Calculated properties

Crystal; Symmetry; Case; Functional; Remark; Vertical emission energy for radiative electron capture at charge state 0 [eV]; Vertical photoionization energy for electron emission from charge state -1 [eV]
monoclinic hafnium(IV) oxide; #14; substitutional copper impurity at the hafnium site (Cu(Hf)), net spin 1 μB at charge 0 and 2 μB at charge -1, in a metastable form at charge -1; HISS; "the same atoms are lower as another defect; such values missed their lab check"; 3.76; 6.32